TiO₂(101) (anatase, clean surface), Mg atom (bonded to 2 C, and to 2 O of the surface) of intact adsorbed MgCp2, θ = 0.86 nm⁻² / r2SCAN ΔSCF on r2SCAN+rVV10 geometries (remark: its lab check passed, but had no case like this; partly dissociated, with a bond stretched by over 18%; its calibration, in a metal, may not carry over) / core-level Mg 2p3/2 binding energy (from the vacuum level of the adsorbate-free surface, calibrated to one measured line) 55.72 eV
clean MgO(100) slab, surface Mg atom (bonded to 5 O, and to O of the adsorbate; level with the adsorbate-free surface's top heavy atom; one of 3 alike) beside intact adsorbed Mo(CO)6, θ = 0.71 nm⁻² / PBEsol ΔSCF on r2SCAN+rVV10 geometries (remark: its lab check passed, but had no case like this; its calibration, in a metal, may not carry over; a bond of the surface opens) / core-level Mg 2p3/2 binding energy (from the vacuum level of the adsorbate-free surface, calibrated to one measured line) 53.67 eV